Simulation summary

[r²SCAN] GdBi (Fm-3m, No. 225), (001) facet, 15.7 Å film (remark: doubtful: it includes the strain energy of another functional's geometry): surface energy = 0.52 J/m2
[LDA] RuAl2 (I4/mmm, No. 139), (101) facet, 5.9 Å film (remark: doubtful: it includes the strain energy of another functional's geometry): surface energy = 2.55 J/m2
[optPBE-vdW] Rh2Co3 (R-3m, No. 166), (10-11) facet, 11.2 Å film (remark: doubtful: it includes the strain energy of another functional's geometry): surface energy = 2.31 J/m2
[MEAM (force field)] Pt2Cu (Cmcm, No. 63), (001) facet, 9.7 Å film: surface energy = 2.09 J/m2